{"formula": "ScBi3Se6", "sg": "#160", "xc": "LDA", "hole mass (harmonic mean over directions) [m_e]": 0.600}
{"formula": "MgSc2SnO6", "sg": "#146", "xc": "LDA", "remark": "doubtful", "hole mass (harmonic mean over directions) [m_e]": 5.749}
{"formula": "ordered In0.4Sc0.6N", "sg": "#160", "xc": "optPBE-vdW", "hole mass (harmonic mean over directions) [m_e]": 0.797}
{"formula": "ZnHfO3", "sg": "#161", "xc": "PBEsol+U", "remark": "doubtful", "hole mass (harmonic mean over directions) [m_e]": 1.621}
{"formula": "CaGaAlS4", "sg": "P4/nbm", "xc": "r²SCAN+rVV10+SOC", "hole mass (harmonic mean over directions) [m_e]": 0.781}
{"formula": "HgZn2S3", "sg": "#160", "xc": "MS0", "hole mass (harmonic mean over directions) [m_e]": 0.406}
{"formula": "InAl3P3Sb", "sg": "#156", "xc": "rev-vdW-DF2", "hole mass (harmonic mean over directions) [m_e]": 0.260, "shear modulus (Hill average) [GPa]": 35.77, "Young's modulus (Hill average) [GPa]": 90.92, "elastic constant C11 [GPa]": 117.8, "elastic constant C12 [GPa]": 44.04}
{"formula": "Ag3HfF7", "sg": "#8", "xc": "r²SCAN+D3(BJ)+SOC", "remark": "doubtful", "hole mass (harmonic mean over directions) [m_e]": 6.791}
{"formula": "SnHfO3", "sg": "#160", "xc": "PBEsol", "hole mass (harmonic mean over directions) [m_e]": 0.908, "shear modulus (Hill average) [GPa]": 54.05, "Young's modulus (Hill average) [GPa]": 142.2, "highest zone-centre vibration of the computed cell [cm⁻¹]": 791.9, "Poisson's ratio (Hill average)": 0.316, "longitudinal speed of sound in a polycrystal [km/s]": 4.989}
{"formula": "Be2Mg3Se5", "sg": "#160", "xc": "r2SCAN", "hole mass (harmonic mean over directions) [m_e]": 0.608}
{"formula": "ordered Cs0.75K0.25I", "sg": "#65", "xc": "LDA", "remark": "doubtful", "hole mass (harmonic mean over directions) [m_e]": 0.845}
{"formula": "BaSrOsH6", "sg": "F-43m", "xc": "PBEsol", "hole mass (harmonic mean over directions) [m_e]": 3.706, "shear modulus (Hill average) [GPa]": 24.62, "Young's modulus (Hill average) [GPa]": 63.45, "highest zone-centre vibration of the computed cell [cm⁻¹]": 1876, "energy of mixing from Ba2OsH6 and Sr2OsH6 in the Fm-3m structure [meV/atom]": 12.01, "Poisson's ratio (Hill average)": 0.289}
{"formula": "Ba3Bi2O8", "sg": "#166", "xc": "AK13", "hole mass (harmonic mean over directions) [m_e]": 1.128}
{"formula": "Al3AsSb2", "sg": "#44", "xc": "LAK", "hole mass (harmonic mean over directions) [m_e]": 0.238}
{"formula": "CsAgTe", "sg": "#194", "xc": "r2SCAN", "hole mass (harmonic mean over directions) [m_e]": 0.190}
{"formula": "Pb3GeSe4", "sg": "#123", "xc": "r2SCAN", "hole mass (harmonic mean over directions) [m_e]": 0.118}
{"formula": "SrSnSe2", "sg": "R-3m", "xc": "GLLB-SC", "hole mass (harmonic mean over directions) [m_e]": 0.405}
{"formula": "BeZn2S3", "sg": "#156", "xc": "PBEsol+D3", "hole mass (harmonic mean over directions) [m_e]": 0.424}
{"formula": "Al4P2AsSb", "sg": "#115", "xc": "PBEsol", "remark": "doubtful", "hole mass (harmonic mean over directions) [m_e]": 0.349}
{"formula": "TaOBr2I", "sg": "#12", "xc": "rVV10", "hole mass (harmonic mean over directions) [m_e]": 1.414, "shear modulus (Hill average) [GPa]": 17.14, "Young's modulus (Hill average) [GPa]": 42.96, "highest zone-centre vibration of the computed cell [cm⁻¹]": 423.8, "Poisson's ratio (Hill average)": 0.253}
{"formula": "Rb2K2Sr3CaP4", "sg": "#42", "xc": "PBEsol", "hole mass (harmonic mean over directions) [m_e]": 0.860, "shear modulus (Hill average) [GPa]": 9.09, "Young's modulus (Hill average) [GPa]": 23.85, "Poisson's ratio (Hill average)": 0.312, "longitudinal speed of sound in a polycrystal [km/s]": 3.506}
{"formula": "MgNbOsGa", "sg": "F-43m", "xc": "MN15-L", "hole mass (harmonic mean over directions) [m_e]": 0.465}
{"formula": "LiInS2", "sg": "#31", "xc": "r2SCAN", "remark": "doubtful", "hole mass (harmonic mean over directions) [m_e]": 1.214}
{"formula": "PbHg2ZnTe4", "sg": "#115", "xc": "PBEsol+D3(BJ)", "remark": "doubtful", "hole mass (harmonic mean over directions) [m_e]": 0.211}
{"formula": "Al4N3P", "sg": "#8", "xc": "AM05", "hole mass (harmonic mean over directions) [m_e]": 0.389}
{"formula": "Mg3ZnSi2O8", "sg": "#8", "xc": "r2SCAN", "remark": "doubtful", "hole mass (harmonic mean over directions) [m_e]": 2.112}
{"formula": "BaGa2O4", "sg": "#4", "xc": "vdW-DF2", "remark": "doubtful", "hole mass (harmonic mean over directions) [m_e]": 2.350}
{"formula": "SnPbGe3Si3", "sg": "#6", "xc": "HISS", "hole mass (harmonic mean over directions) [m_e]": 0.106, "energy of mixing from Sn2Ge3Si3 and Pb2Ge3Si3 in the Amm2 structure [meV/atom]": 1.496}
{"formula": "MgZn5Se6", "sg": "#25", "xc": "N12", "hole mass (harmonic mean over directions) [m_e]": 0.292}
{"formula": "Sr4SnGeO8", "sg": "#12", "xc": "r2SCAN", "remark": "doubtful", "hole mass (harmonic mean over directions) [m_e]": 1.506}
{"formula": "Mg3ZnSTe3", "sg": "#25", "xc": "PBEsol", "hole mass (harmonic mean over directions) [m_e]": 0.481, "shear modulus (Hill average) [GPa]": 15.21, "Young's modulus (Hill average) [GPa]": 40.89, "highest zone-centre vibration of the computed cell [cm⁻¹]": 324.0, "energy of mixing from Mg4STe3 and Zn4STe3 in the Pmm2 structure [meV/atom]": -12.81, "Poisson's ratio (Hill average)": 0.344}
{"formula": "KLiSe6At2", "sg": "R3", "xc": "AK13", "remark": "doubtful", "hole mass (harmonic mean over directions) [m_e]": 0.811}